Calculated properties

Ta2MoO8 in Cmm2, under 10 GPa | DFT-r2SCAN | cell volume per atom: 13.3 Å³ per atom
Mo15Co in Pm-3m | DFT-PBEsol | cell length a: 6.225 Å | density ρ: 10.31 g/cm3 | average nearest-neighbor distance: 2.695 Å | distance from cobalt to the closest atom in its first coordination shell: 2.697 Å | longest Co bond length in the first coordination shell: 2.697 Å
LiYbAg2Sb2 in P-3m1, under biaxial strain of +3% in the (0001) plane | r²SCAN+SOC (remark: doubtful: the average over energy may be far from the value at the Fermi level itself, and can even change the other way) | DOS within ~0.2 eV of EF: 1.739 states/eV per atom
Nb2Co2SiGe in P-4m2, -2.4% [001] uniaxial strain | MS-PBEl | average electron effective mass: 0.22 m_0
Ta7Mo in I4/mmm | DFT-r2SCAN | DOS within ~0.2 eV of EF: 1.152 states/eV per atom
Gd2Mn2O7 in C2/m | MS-B86bl | calculated band-gap energy: 0.00 eV
Lu4SbSe3 in I4/mmm | DFT-PBEsol | elastic constant C33: 219.8 GPa | elastic constant C44: 16.81 GPa | VRH Poisson's ratio: 0.309 | longitudinal sound speed in the polycrystalline material: 3.744 km/s | S-wave velocity of the polycrystalline material: 1.967 km/s | Debye temperature from elastic constants: 230.7 K
Ba2Ag2Te2Se in C2/m | vdW-DF-cx | calculated band-gap energy: 1.34 eV
BaZn2O3 in Immm | DFT-r2SCAN | formation energy: -2.03 eV atom⁻¹
Hf3RuC2N2 in R-3m | PET-OMat-S (machine-learned potential) | K0: 247 GPa
NaLiSc2S4 in P3m1, under 16 GPa | DFT-HSE06 | cell volume per atom: 15.9 Å³ per atom
NbWGe2Si2 in C2/m, under biaxial strain of -1.6% in the (001) plane | DFT (LDA) | DOS within ~0.2 eV of EF: 0.272 states/eV per atom | strain energy: 9.650 meV/atom | mean in-plane stress (negative in compression): -6.849 GPa
Al2B4PAs5 in Cm | SevenNet-l3i5 (machine-learned potential) | lowest zone-center optical phonon frequency (negative if imaginary): 67.05 cm⁻¹
La2Pd5PtSi in Cm, same cell size and shape as Y2Pd5PtSi | vdW-DF-cx | DOS within ~0.2 eV of EF: 0.374 states/eV per atom
MgPbSn2Te4 in Imma, Imma site ordering, fraction of unlike pairs = 62% | DFT-PBEsol | cell volume per atom: 30.6 Å³ per atom
Tl2Al3P3S3 in Pmm2 | AM05 (remark: doubtful: it includes the strain energy of another functional's geometry) | formation energy: -0.35 eV atom⁻¹